First-principles data

* the reaction CH3CHCH2* → CH3CCH2* + H* on Al-terminated RuAl(100): RPBE//rev-vdW-DF2 ETS − EIS, with the adsorbed reactant as initial state 1.18 eV, Ea,app (from the gas-phase reactant) 0.94 eV
* Ti(CH3)(NH2)Cl3* fragmentation step giving Ti(NH2)Cl3* + CH3* on a TiN(100) slab with an N/Ti mixed termination: rev-vdW-DF2 (remark: this method missed its lab check) ETS − EIS, with the adsorbed reactant as initial state 1.03 eV
* surface reaction CHCCH_ads → CHC_ads + CH_ads over Mo(321): optB88-vdW//rev-vdW-DF2 (remark: the same calculation in rev-vdW-DF2 missed its lab check) ETS − EIS, with the adsorbed reactant as initial state 0.75 eV
* the reaction SiCl2F2* → SiCl2F* + F* on Si-terminated NiSi2(111): optB88-vdW//rev-vdW-DF2 (remark: the same calculation in rev-vdW-DF2 missed its lab check; DFT didn't follow the whole path) ETS − EIS, with the adsorbed reactant as initial state 0.90 eV, Ea,app (from the gas-phase reactant) 0.48 eV
* splitting of chemisorbed SiIN(CH3)2 into adsorbed SiN(CH3)2 and an iodine adatom on Si-terminated NbSi2(10-12): optB88-vdW//rev-vdW-DF2 (remark: the same calculation in rev-vdW-DF2 missed its lab check) ETS − EIS, with the adsorbed reactant as initial state 0.46 eV
* the reaction AlH(acac)* → AlH* + acac* on Al/Co-terminated CoAl(110), acac: acetylacetonate: r2SCAN+rVV10//rev-vdW-DF2 (remark: the same calculation in rev-vdW-DF2 missed its lab check; a much lower path may exist; an earlier saddle may be higher; the slab's lower magnetic state isn't used) ETS − EIS, with the adsorbed reactant as initial state 2.02 eV
* chlorine transfer from adsorbed SiCl2 to the Si-terminated (10-11) surface of hexagonal MoSi2 to form adsorbed SiCl: rev-vdW-DF2 (remark: this method missed its lab check; the saddle has no imaginary mode on a rigid slab; the surface itself rearranges) ETS − EIS, with the adsorbed reactant as initial state 0.19 eV, Ea,app (from the gas-phase reactant) -2.21 eV
* the reaction cyclo[C(CH2CH3)CH2CH2CH2CH2]* → cyclo[C(CH2CH3)CH2CH2CH2CH]* + H* on Ru(10-11): r2SCAN+rVV10//rev-vdW-DF2 (remark: the same calculation in rev-vdW-DF2 missed its lab check; the top lies below the separated reactants or products) ETS − EIS, with the adsorbed reactant as initial state -0.01 eV
* splitting of chemisorbed SiCl4 into adsorbed SiCl3 and a chlorine adatom on Si-terminated CoSi2(111): RPBE//rev-vdW-DF2 (remark: the reactant is unbound in this method, so this means little) ETS − EIS, with the adsorbed reactant as initial state 1.40 eV
* surface reaction SiH2OCH(CH2N(CH3)2)(CH3)(ads) → dmap(ads) + SiH2(ads) on Ni(111), dmap: 1-dimethylamino-2-propoxide: RPBE//rev-vdW-DF2 ETS − EIS, with the adsorbed reactant as initial state 1.07 eV
* elementary step SiI3OCH(CH3)2* → SiI2OCH(CH3)2* + I* over the silicon-terminated (021) facet of C49-phase TiSi2 (axis convention a < c < b): optB88-vdW//rev-vdW-DF2 (remark: the same calculation in rev-vdW-DF2 missed its lab check) ETS − EIS, with the adsorbed reactant as initial state 0.02 eV, Ea,app (from the gas-phase reactant) -0.90 eV
* reaction HiPr-amd* → iPr-amd* + H* on Al-terminated θ-CuAl2(001), HiPr-amd: N,N'-diisopropylacetamidine, iPr-amd: N,N'-diisopropylacetamidinate: rev-vdW-DF2 (remark: this method missed its lab check) ETS − EIS, with the adsorbed reactant as initial state 1.14 eV, Ea,app (from the gas-phase reactant) -0.71 eV